Simulation summary

Q: What does LDA give for anti-CdI2-type dititanium oxide (+2.25% [0001]/[11̄00] shear strain)?
A: The average DOS within approximately ±0.2 eV of the Fermi level is 0.363 states/eV per atom, the ⟨vF⟩ is 3.632 10⁵ m/s, the total energy per atom referenced to zero strain is 2.005 meV atom⁻¹ and the stress in shear is 2.265 GPa.

Q: What does r2SCAN give for Al3PAs2 in P-3m1?
A: The bulk modulus K is 97 GPa.

Task: estimate the r2SCAN+rVV10 result for PtTaBr₆ in No. 12.
Answer: average distance from the Br site to its first coordination shell 2.513 Å

Q: What does r2SCAN+rVV10 give for PdS₂Br₆ in No. 2 (at a pressure of 8 GPa)?
A: The cell volume per atom is 22.4 Å^3/atom.